crystal & system & method & remark & BE(Hf 4f7/2) relative to E_vac of the surface prior to adsorption (single-line experimental calibration) [eV] \\
\hline
hydroxylated m-HfO2(-111) with terminal and bridging OH coverages of 2.3 and 2.3 nm⁻² & surface Hf atom (bonded to 6 O, and to Cl of the adsorbate; 1.9 Å below the adsorbate-free surface's top heavy atom; one of 2 alike) beside intact adsorbed TiCl4, adsorbed at an areal density of 0.76/nm² & r²SCAN ΔSCF on r²SCAN+rVV10 geometries & its lab check passed, but had no case like this; its calibration, in a metal, may not carry over; a bond of the surface opens; less sure for a transition metal in a compound & 21.34 \\